Q: What does DFT-r2SCAN give for an O atom (bonded to 2 Ga and 1 Zn; 3.23 Å from the defect) at an O vacancy (charge 0; the missing O was bonded to 1 Ga and 2 Zn; nearest metals Zn at 1.8 Å, Zn at 2.4 Å, Ga at 3.5 Å, Zn at 3.6 Å and Zn at 3.6 Å) in glassy InGaZnO$_{4}$ (remark: such values missed their lab check; a learned potential made the glass; it may ionize in a larger cell; includes a lasting rearrangement of the glass)?
A: The ¹⁷O quadrupole coupling C_Q (eQV_zz/h) is 4.87 MHz and the electric field gradient asymmetry parameter is 0.74.

Q: What does DFT-r2SCAN give for an O atom (bonded to 2 In and 2 Zn; 3.76 Å from the defect) at an O vacancy holding one H (charge -1; as H on metal; the missing O was bonded to 1 In, 1 Ga and 2 Zn; nearest metals Ga at 1.5 Å, In at 1.9 Å, Zn at 2.2 Å, In at 3.0 Å and In at 3.6 Å) in amorphous InGaZnO_x (In/Ga/Zn molar ratio 2/1/2) (remark: such values missed their lab check; a learned potential made the glass; metals trap two of the electrons, and in HSE06 such forms are almost never as stable as charge +1)?
A: The ¹⁷O quadrupole coupling C_Q (eQV_zz/h) is -1.92 MHz and the electric field gradient asymmetry parameter is 0.25.

Task: estimate the LAK on r2SCAN geometries result for an O atom (bonded to 3 In; 3.79 Å from the defect) at interstitial H (charge -1; as a hydroxyl; nearest metals Zn at 2.5 Å, Zn at 2.6 Å, Zn at 2.6 Å, In at 2.9 Å and In at 2.9 Å) in amorphous InGaZnO_x (In/Ga/Zn molar ratio 5/1/3) (remark: such values missed their lab check; a learned potential made the glass; metals trap two of the electrons, and in HSE06 such forms are almost never as stable as charge +1; includes a lasting rearrangement of the glass).
Answer: ¹⁷O quadrupole coupling C_Q (eQV_zz/h) 5.62 MHz

Q: What does HSE06 on r2SCAN geometries give for an O atom (bonded to 2 In and 1 Ga at 1.82 to 2.09 Å) in amorphous InGaZnO_x (In/Ga/Zn molar ratio 1/1/2) (defect-free, melt-quenched sample 5) (remark: such values missed their lab check; a learned potential made the glass)?
A: The ¹⁷O quadrupole coupling C_Q (eQV_zz/h) is 5.64 MHz.

Q: What does DFT-r2SCAN give for an O atom (bonded to 3 Ga at 1.84 to 1.97 Å) in glassy Ga$_{2}$O$_{3}$ (defect-free, melt-quenched sample 2) (remark: such values missed their lab check; a learned potential made the glass; the sign means little, as η is near 1)?
A: The ¹⁷O quadrupole coupling C_Q (eQV_zz/h) is 3.68 MHz and the electric field gradient asymmetry parameter is 0.98.

Q: What does LAK on r2SCAN geometries give for an O atom (bonded to 1 In, 1 Ga and 1 Zn at 1.83 to 2.06 Å) in amorphous InGaZnO_x (In/Ga/Zn molar ratio 1/1/4) (defect-free, melt-quenched sample 3) (remark: such values missed their lab check; a learned potential made the glass)?
A: The ¹⁷O quadrupole coupling C_Q (eQV_zz/h) is -3.98 MHz.

Task: estimate the LAK on r2SCAN geometries result for an O atom (bonded to 2 Ga and 1 Zn; 2.83 Å from the defect) at interstitial H (charge -1; as H on metal; nearest metals Ga at 1.6 Å, Zn at 1.8 Å, Ga at 3.0 Å, Ga at 3.3 Å and Zn at 3.4 Å) in amorphous In-Ga-Zn oxide (In:Ga:Zn = 1:3:2) (remark: such values missed their lab check; a learned potential made the glass; usually not the lowest form at this charge).
Answer: ¹⁷O quadrupole coupling C_Q (eQV_zz/h) 5.59 MHz